formula, space group, system, method, remark, result
BaTi2F10, C2/c, "interstitial H, in the growth that favours it most", r2SCAN with HSE06 band edges, -, formation energy in the +1 charge state with the Fermi level at the valence band maximum -3.76 eV; formation energy in the 0 charge state with the Fermi level at the valence band maximum 1.41 eV; formation energy in the -1 charge state with the Fermi level at the valence band maximum 8.16 eV
Ba3 F3 N1, "P21/m, #11", interstitial F (F_i), r2SCAN with HSE06 band edges, further charges may be stable, ZPL position for electron capture by a center of charge 0 1.59 eV; Franck–Condon shift for electron capture at charge 0 0.63 eV; mean phonon energy E_ph for capture of an electron by the 0 charge state 30 meV; lower bound on the HR factor for electron capture at charge 0 20.9; classical energy barrier to non-radiative electron capture by the defect in charge state 0 0.36 eV; PL band maximum ħω_max for radiative capture of a CBM electron in charge state 0 0.95 eV
Mg3CdTe4, P-43m, Cd vacancy, r2SCAN+rVV10 with HSE06 band edges, -, emission bandwidth at 300 K for electron capture by a center of charge -1 0.30 eV
Lu3Ga5O12 garnet, -, Zr-on-Lu substitution (ZrLu), r2SCAN with HSE06 band edges, further charges may be stable, no. of unpaired e⁻ (charge +1) 0.00; no. of unpaired e⁻ (charge 0) 1
Al2 Au4 La3(010), "C2/m, #12", "top layer Al2 Au4 La3, then Al2 Au4 La3", DFT (r2SCAN), -, outward shift δz of outer Au atoms with respect to mid-slab -0.12 Å; outward shift δz of outer Al atoms with respect to mid-slab 0.12 Å
As2 O6 Pb1, "P-31m, #162", Mo-on-As substitution (MoAs), r2SCAN with HSE06 band edges, -, emission bandwidth at 300 K for electron capture by a center of charge +1 0.57 eV
CoPd, Cmcm, dilute Au solute, DFT (r2SCAN), it replaces Pd, ΔH_sol at saturation 0.50 eV; volume change of the host lattice 2.9 Å³ per solute atom
Mn3 N1, "Amm2, #38", "Mn–N antisite pair, charge: 0", DFT (r2SCAN), "ends as another defect, in which an exchanged atom lies far from the site that it was given", defect formation energy E_form of a closely spaced antisite pair 5.10 eV